First-principles data

formula  case  functional  remark  domain-wall propagation barrier in the absence of the defect, at equal wall area [eV]
Sc substituting for Al paired with an N vacancy at the 180° domain wall on (213̄0) in wurtzite AlN  kinked IDB*, kink spacing 2½ cells, migrating by kink motion, charge state +1, defect at fractional coordinates (0.333, 0.667, 0) and (-0.333, 0.333, 0) of the nonpolar parent cell, one defect per 82 Å² of wall  r2SCAN on r2SCAN+rVV10 geometries  not checked against measurements  1.027
Al on the Zr sublattice paired with a missing O atom at the 180° ferroelectric domain wall on (010) in polar orthorhombic (Pca2₁) ZrO₂  same tetragonal distortion in both domains, no polar-layer offset, q = +1, complex at nonpolar parent coordinates (0, 0, 0) and (-0.25, -0.25, 0.25), 3-coordinate O site, 54 Å² of DW per complex, DW motion without O leaving its cation tetrahedron  HSE06 on r2SCAN+rVV10 geometries  not checked against measurements  0.041
tetragonal Mg-doped BaTiO₃ with the Mg_Ti–V_O pair sitting at its 180° (100) domain wall  SrTiO₃ epitaxial constraint on a and b, wall area per complex 65 Å², charge state 0, constituents at (0.5, 0.5, 0.5) and (0.5, 0.5, 0) in the nonpolar reference structure, wall forced to stay flat as it advances  r2SCAN+rVV10  not checked against measurements  0.296
N in place of O at the 180° domain wall on (110) in polar orthorhombic (Pca21) Hf0.5Zr0.5O2  with the tetragonal pattern reversed and the polar layers in register, cations ordered in planes that alternate along c, charge -1, defect at (0.25, 0.25, 0.25) of the non-polar parent's cell, 4-fold O site, one defect per 74 Å² of wall, wall moving with oxygen crossing the cation plane  HSE06 on r2SCAN+rVV10 geometries  not checked against measurements; depends on the cell's width  0.283